Simulation summary

r²SCAN gives NaAu<sub>2</sub>Ga<sub>4</sub> (space group Pnma, no. 62) an ε<sub>2</sub> at 0.5 eV excluding the intraband (Drude) term of 106, an ε<sub>2</sub> at 0.75 eV excluding the intraband (Drude) term of 81, an ε<sub>2</sub> at 1 eV excluding the intraband (Drude) term of 54, an ε<sub>2</sub> at 1.25 eV excluding the intraband (Drude) term of 46, an ε<sub>2</sub> at 1.5 eV excluding the intraband (Drude) term of 31 and an ε<sub>2</sub> at 2 eV excluding the intraband (Drude) term of 21. HSE predicts that Y₃AgSnS₇ (space group P6₃, No. 173) has a calculated energy gap of 2.52 eV.